Q: What does DFT (LDA) give for a BaCs2I4(100) slab (C2/m) (13.4 Å thick layer)?
A: The ionization potential is 5.75 eV.

Q: What does HISS give for a Ga5P3As2(100) slab (Imm2) (7.8 Å thick layer)?
A: The ionization potential is 5.93 eV.

Q: What does LAK give for the (10-11) surface of CdPbO3 (R-3) (9.3 Å film)?
A: The ionization potential is 6.69 eV.

Q: What does DFT-r2SCAN give for a (010)-cut slab of manganese orthogermanate (t ≈ 14 Å, outermost Mn atoms replaced with Zn)?
A: The ionization potential is 4.73 eV.

Q: What does DFT (LDA) give for a GeSi3(001) slab (Pmmn) (H-passivated thin film, t = 16.4 Å)?
A: The ionization potential is 4.78 eV.

Q: What does DFT-PBEsol give for the (110) surface of pyrite-type MgTe2 (Pa-3) (12.4 Å film)?
A: The ionization potential is 4.75 eV.

Q: What does SOGGA give for a TlNa2PS4(100) slab (I-42m) (3.5 Å thick layer)?
A: The ionization potential is 5.44 eV.

Q: What does DFT-HSE06 give for an AlInSe2(001) slab (C2/c) (9.8 Å thick layer)?
A: The ionization potential is 5.35 eV.

Q: What does DFT-PBEsol give for a Na2FrP(100) slab (Pmmn) (5.0 Å thick layer)?
A: The ionization potential is 2.34 eV.

Task: estimate the DFT (LDA) result for a (100) film of RbIn4I5 (about 11 Å thick ({310} on the underlying cubic axes), with Au for the outermost In).
Answer: ionization potential 5.06 eV

Task: estimate the r²SCAN+D3(BJ) result for a 2D slab of DySBr (Pmmn) (2-layer slab).
Answer: ionization potential 6.72 eV

Task: estimate the BEEF-vdW result for a (11-20)-cut slab of Ga4N3P (thickness: approx. 8 Å, indexing: ordered cell, substitution: Sb for outermost P).
Answer: ionization potential 4.94 eV

Task: estimate the mTASK result for a sheet of In2SeS (Imm2) (1 layer).
Answer: ionization potential 6.44 eV

Q: What does mTASK give for an AuAsTe(001) slab (C2/m) (13.1 Å thick layer)?
A: The ionization potential is 4.33 eV.

Task: estimate the HISS result for a neutral Al vacancy in a sheet of GaAlSe3 (60-atom cell) (remark: doubtful).
Answer: ionization potential 6.52 eV

Task: estimate the DFT-HSE06 result for the (010) surface of Li2UTe3 (C2/m) (6.4 Å film).
Answer: ionization potential 4.68 eV